Computed values

Crystal & Space group & Case & Functional & Remark & Result \\
\hline
Mn3CoIr2Ge6 & Cmmm & - & PBEsol & doubtful: the cell and its end members may not have kept one structure & energy of mixing from MnCoGe2 and MnIrGe2 in the P6/mmm structure -17.01 meV/atom \\
Hg4TeSO8 & P2 & - & r2SCAN+D3(BJ) & - & hole mass (harmonic mean over directions) 0.599 m_e; energy of mixing from Hg2SO4 and Hg2TeO4 in the P2/c structure 6.927 meV/atom \\
GeSi3O8 & Cmmm & neutral oxygen monovacancy (site 1 of 3), 24 atoms per supercell, pure elements as reference & MACE-MPA-0 (machine-learned potential) & - & defect formation energy 6.99 eV \\
TaRu2Al & P4/mmm & - & PBEsol & doubtful: the average over energy may be far from the value at the Fermi level itself, and can even change the other way & density of states within about 0.4 eV of the Fermi level 0.242 states/eV per atom \\